Computed values

[DFT-r2SCAN] CaMn₂S₃ in P3̄m1, trigonal: formation energy from the elements = -1.5 eV atom⁻¹
[MACE-MPA-0 (machine-learned potential)] ZnIn₂P₂I₂ in R3m, rhombohedral (remark: doubtful: it includes the strain energy of another functional's geometry): formation energy from the elements = -0.2 eV atom⁻¹
[DFT-PBEsol] MnS in R3̄m, rhombohedral, ε_biax = +3% in the (101̄0) plane, all other strains zero: mean nearest-neighbour (NN) spacing = 2.542 Å, smallest first-neighbour distance of sulfur = 2.542 Å, first-shell S bond distance (max.) = 2.580 Å
[PET-MAD-S 1.6 (machine-learned potential)] CdZn₄S₃Se₂ in R3m, rhombohedral: VRH shear modulus G = 26.58 GPa, Young's modulus E in the Hill approximation = 70.19 GPa, elastic stiffness constant C11 = 101.8 GPa, elastic stiffness constant C12 = 48.46 GPa, elastic stiffness constant C13 = 40.66 GPa, elastic stiffness constant C33 = 123.2 GPa